Simulation summary

## B$_4$Pd$_{12}$Y [Im$\bar{3}$]
DFT-r2SCAN results
wavelength at the reflectance minimum: 440 nm
reflectance at the dip minimum: 36 %

## Cu$_2$LaO$_2$Te$_2$Y [P4mm]
r2SCAN shifted to the HSE06 gap results
calculated absorption onset energy minus bandgap: 0.42 eV
optical absorption edge at 10 μm⁻¹ (direct transitions only): 3.42 eV
direct absorption coefficient at 589 nm: 0.00 per μm
ideal solar conversion efficiency of a 0.5 micron thick PV cell without phonon-assisted absorption: 11.0 %

## CaNbO$_6$SrTi [F$\bar{4}$3m]
r2SCAN+U results
saturation magnetization: 0.025 T
P(E$_F$): 5 %

## HgMoO$_4$ [C2/c]
DFT-r2SCAN results
band-gap shift per unit pressure: -65.8 meV/GPa
calculated band-gap deformation potential dE_g/d ln V: 3.70 eV
calculated logarithmic volume derivative of the minimum direct bandgap: 2.80 eV
bulk modulus: 56.3 GPa

## BaGe$_2$PdZn [I$\bar{4}$m2]
DFT-r2SCAN results
real relative permittivity (n² − k²) at 633 nm: 5.7
imaginary part of the dielectric function at 633 nm: 17

## Ag$_5$F$_6$K [C2/m]
r2SCAN shifted to the HSE06 gap results
static refractive index n(0): 1.81
high-frequency dielectric constant: 3.29
RI at 589 nm: 1.88
birefringence in the long-wavelength limit: 0.024
birefringence at a wavelength of 589 nm: 0.026
optical absorption edge at 1 μm⁻¹ (direct transitions only): 2.76 eV

## Cs$_3$LaO$_9$U$_2$ [P$\bar{3}$m1]
r2SCAN shifted to the HSE06 gap results
static refractive index n(0): 2.06
high-frequency dielectric constant: 4.23
RI at 589 nm: 2.12
birefringence in the long-wavelength limit: 0.004
birefringence at a wavelength of 589 nm: 0.005
Abbe number: 24

## Mg2Pd4Sn3 [C2/m]
DFT-r2SCAN results
resistivity–mean free path product along the worst axis: 14.1 ×10⁻¹⁶ Ω m²

## CaGe$_2$Ni$_2$Sc [P$\bar{3}$m1]
DFT-r2SCAN results
Ca-3d N(E$_F$) per eV per Ca atom: 0.29
Sc-3d N(E$_F$) per eV per Sc atom: 0.50
Ni-3d N(E$_F$) per eV per Ni atom: 0.59
Ge-4s N(E$_F$) per eV per Ge atom: 0.009
Ge-4p N(E$_F$) per eV per Ge atom: 0.44

## MoNi$_5$Ti$_6$ [Immm]
DFT-r2SCAN results
average net Bader charge per Ti atom: 1.29 e
average net Bader charge per Mo atom: -1.19 e
average net Bader charge per Ni atom: -1.31 e

## Br$_8$CrCs$_3$Tl$_3$ [C2/m]
r2SCAN+U+rVV10 results
saturation magnetization: 0.075 T

## HfCo4Ag [F-43m]
DFT-r2SCAN results
ω$_p$: 4.08 eV
v$_F$,rms: 2.83 ×10⁵ m/s
ρ$_{0λ}$ product: 10.0 ×10⁻¹⁶ Ω m²
current spin polarization: 38 %

## Sr3Al3NbSi2O14 [P321]
DFT-r2SCAN results
conduction-band density-of-states effective mass: 12 m₀
effective density of states for electrons at room temperature: 1e+21 cm^-3
energy separation to the next conduction band: 0.00 eV
hole mass: 4.2 m₀
effective hole mass for density of states calculations: 12 m₀
effective density of states for holes at room temperature: 1e+21 cm^-3

## CePH [P63/mmc]
r2SCAN shifted to the HSE06 gap results
RI at 589 nm (polarization ⊥ c): 3.05
n$_c$(589 nm): 2.98

## Mn₆CN [R-3, #148]
DFT-r2SCAN results
ω$_p$: 2.18 eV
v$_F$,rms: 1.71 ×10⁵ m/s
ρ$_{0λ}$ product: 19.8 ×10⁻¹⁶ Ω m²
minimum plasma frequency: 2.15 eV
maximum plasma frequency: 2.24 eV
product of resistivity and electron mean free path along the most favourable axis: 19.8 ×10⁻¹⁶ Ω m²

## Co$_2$Ir [C2/m]
DFT-r2SCAN results
formation energy: 0.02 eV per atom

## Li$_3$CmSe$_3$ [R$\bar{3}$]
DFT-r2SCAN results
formation energy: -1.65 eV per atom

## CdF$_6$K$_2$Tl$_2$ [C2/m]
r2SCAN shifted to the HSE06 gap results
optical absorption edge at 1 μm⁻¹ (direct transitions only): 5.05 eV
calculated absorption onset energy minus bandgap: 0.35 eV
optical absorption edge at 10 μm⁻¹ (direct transitions only): 5.20 eV
direct absorption coefficient at 589 nm: 0.00 per μm
ideal solar conversion efficiency of a 0.5 micron thick PV cell without phonon-assisted absorption: 0.0 %

## FO$_{12}$Pb$_5$V$_3$ [P6$_3$/m]
DFT-r2SCAN results
band-gap shift per unit pressure: -40.3 meV/GPa
calculated band-gap deformation potential dE_g/d ln V: 2.50 eV
bulk modulus: 62.0 GPa

## Br$_8$Li$_2$PuSr [P$\bar{1}$]
r2SCAN+U results
minimum lithium–bromine bond distance d$_{min}$: 2.49 Å
minimum plutonium–bromine bond distance d$_{min}$: 2.73 Å
minimum strontium–bromine bond distance d$_{min}$: 3.00 Å

## FeInO3 [Pnma]
r2SCAN+U results
minimum iron–oxygen bond distance d$_{min}$: 1.99 Å
minimum indium–oxygen bond distance d$_{min}$: 2.14 Å

## Al$_4$Sr$_3$Zn [Pmmn]
DFT-r2SCAN results
interband contribution to ε$_2$ at 0.5 eV: 13
interband contribution to ε$_2$ at 0.75 eV: 20
interband contribution to ε$_2$ at 1 eV: 21
interband contribution to ε$_2$ at 1.25 eV: 26
interband contribution to ε$_2$ at 1.5 eV: 25
interband contribution to ε$_2$ at 2 eV: 23

## C$_2$GeS$_3$Sc$_6$ [C2/m]
DFT-r2SCAN results
number of electrons in occupied 3d states per Sc atom: 1.7
normalized first moment of the occupied Sc 3d projected density of states about E$_F$: -2.85 eV
number of electrons in occupied 4s states per Ge atom: 1.4
normalized first moment of the occupied Ge 4s projected density of states about E$_F$: -8.37 eV
number of electrons in occupied 4p states per Ge atom: 3.3
normalized first moment of the occupied Ge 4p projected density of states about E$_F$: -1.74 eV

## Ca$_5$Pb$_3$ [P6$_3$mc]
DFT-r2SCAN results
mean Bader basin volume V$_{Bader}$ of Ca: 17.5 Å3
mean Bader basin volume V$_{Bader}$ of Pb: 59.6 Å3